Crystal  System  Method  Remark  Binding energy of the Ir 4f7/2 photoemission line (zero at the Fermi level, calibrated using one measured line) [eV]  Ir 4f7/2 core-level shift with respect to the substrate line [eV]  Ir 4f7/2 XPS shift due to initial-state effects, measured from the substrate's own peak [eV]  Relaxation contribution to the Ir 4f7/2 chemical shift with respect to the substrate peak [eV]
bare Ir(111) surface  surface Ir atom (bonded to 9 Ir, and to Si of the adsorbate; 0.1 Å above the adsorbate-free surface's top heavy atom; one of 2 alike) beside the adsorbed product of the step SiMe3* → SiMe2* + Me* (earlier: SiMe3(NMe2) dissociates at its bond to NMe2), coverage 0.98 per nm²  r²SCAN ΔSCF on r²SCAN+rVV10 geometries  its lab check passed, but had no case like this; the product may have lower forms  60.38  -0.43  -0.55  0.12